| Compound | Case | Functional | Remark | Result |
|---|---|---|---|---|
| amorphous multicomponent oxide with In, Ga and Zn cations in a mole ratio of 1:3:2 | Zn atom (bonded to 4 O; 2.77 Å from the defect) at interstitial H (charge +1; as a hydroxyl; nearest metals Ga at 2.4 Å, Zn at 2.5 Å, Zn at 2.8 Å, Zn at 2.9 Å and Zn at 2.9 Å) | DFT (r2SCAN) | not checked against measurements; a learned potential made the glass; without the cell's charged background, about 0.2 eV higher per unit of positive charge; with the core hole its sign may differ | Zn 1s XPS binding energy shift (initial-state approximation) referenced to the mean of all Zn sites in the defect-free film -0.12 eV; initial-state ΔBE(Zn 1s) vs. the same atom without the defect 0.11 eV |
| reaction SiH3SiH2* → SiH3* + SiH2* on Si-terminated PtSi(011) (axes b < a < c) | - | r2SCAN+rVV10//rev-vdW-DF2 | not checked against measurements | ΔE_rxn (species adsorbed separately) -0.54 eV |
| IrAl (CsCl prototype), Σ5 (310)[001] symmetric tilt grain boundary, interstitial N | one solute atom per 0.85 nm² | DFT (PBEsol) | not checked against measurements | lowest segregation energy relative to an interstitial site in bulk IrAl (negative = favored) -2.71 eV |
| amorphous SiO2 between Mo(110) electrodes with 1.8 more O per nm² | Si atom (bonded to 4 O at 1.61 to 1.62 Å; 5.3 Å into the amorphous SiO2 from the electrode's outer plane) in a stack | LAK ΔSCF on r2SCAN geometries | atoms' shifts narrowly missed their lab check; one small model of the interface; the stack has a lower, rebuilt form; the shift's zero is unsure by a few tenths of an eV; the frozen core made Si's shifts 12% too large in test molecules | Si 2p CLS vs. mean BE in a-SiO2 at 3–5.5 Å from the metal -0.07 eV |